First-principles data

Q: What does PBEsol give for a neutral P vacancy (3-fold site) in Ca2Ni3P4 (P-4m2) (36-atom cell)?
A: The density of states within about 0.4 eV of the Fermi energy is 0.505 states/eV per atom.

Task: estimate the r²SCAN result for Cu3CoY4 (Pmm2, No. 25).
Answer: density of states within about 0.4 eV of the Fermi energy 0.797 states/eV per atom

Q: What does r2SCAN+SOC give for Zn substituting for Cu in Pt3Cu2 (P-3m1) (1 in 14)?
A: The density of states within about 0.4 eV of the Fermi energy is 0.695 states/eV per atom.

Q: What does HSE06 give for ordered TiTa0.5Nb0.5C2 (Pmm2, No. 25)?
A: The density of states within about 0.4 eV of the Fermi energy is 0.240 states/eV per atom.